Calculated properties

Crystal, Space group, Theory, Remark, Mixing enthalpy with respect to Pmm2 Sr2Au3Ga and Pmm2 Sr2Au3Si [meV/atom]
GaAu6Sr4Si, "Fmm2, No. 42", GGA-PBEsol, doubtful: the cell and its end members may not have kept one structure, -2.493